Computed values

At the DFT-PBE level, ruthenium diselenide in No. 58 shows a lattice constant a of 4.920 Å, a lattice constant b of 6.012 Å, a lattice constant c of 3.788 Å, a density of 7.678 g/cm³, a mean distance to the nearest neighbour of 2.473 Å and a shortest distance between two atoms of 2.473 Å. In experiments on RuSe2 (pyrite, Pa-3), the density is 8.25 g/cm³.
At the DFT-PBEsol level, the (0 1 0) niobium pentoxide surface in No. 59 (12.9 Å thick layer) shows an electron affinity of 4.63 eV. In the lab, Nb2O5 (phase not stated) shows an electron affinity of 4.25 eV (from conduction band minimum versus vacuum).
At the rev-vdW-DF2 level, an atomically thin sheet of SSeSn2 in No. 26 (number of layers: 2) (remark: doubtful) shows an ionization energy of 4.61 eV.
At the PW91 level, the (1 1 0) niobium nitride surface in No. 109 (7.2 Å thick layer) (remark: doubtful: it includes the strain energy of another functional's geometry) shows a surface energy of 2.72 J/m2.
According to PET-OMat-S (machine-learned potential), the (001) surface of ZrTi4N5 in I4/m (4.3 Å film) has a surface energy of 1.14 J/m2.
At the DFT-PBEsol level, L10 FeNi in No. 123 shows a density of states within about 0.2 eV of the Fermi level of 0.620 states/eV per atom, a mean Fermi velocity of 4.495 10⁵ m/s, a spin polarisation near the Fermi level of -34.47 % and a largest spin moment on one atom of 2.558 μB. In experiments on Fe0.5Ni0.5 (alloy, Fm-3m), the ordered moment is 2.54 μB (single crystal, for Fe, 300 K, disordered, neutron scattering).
According to DFT-PBEsol, the (1 0 0) Si2TaTi surface in No. 71 (3.6 Å thick layer) (remark: doubtful: it includes the strain energy of another functional's geometry) has a surface energy of 2.34 J/m2.
According to DFT-PBEsol, the (0001) 4H-silver surface (12.1 Å thick layer) has a surface energy of 0.97 J/m2. In the lab, Ag (Fm-3m) shows a mean surface energy of 1.12 J/m² (solid at melting point).
According to PBE+D3(BJ), an atomically thin sheet of Bi3SbTe6 in No. 6 (number of layers: 2) (remark: doubtful) has an electron affinity of 4.37 eV.
According to DFT-PBE, Ga substituting for Ge (site 1 of 2) in a sheet of GeAsSe (12.5% Ga) has a work function of 5.55 eV.
At the PET-OMAD-S (machine-learned potential) level, Al3Ga2InSb6 in No. 1 shows a volume of 29.7 Å³/atom.
At the DFT-PBEsol level, the (1 1 0) CsCl-type rubidium bromide surface in No. 221 (11.5 Å thick layer) shows an electron affinity of 1.55 eV.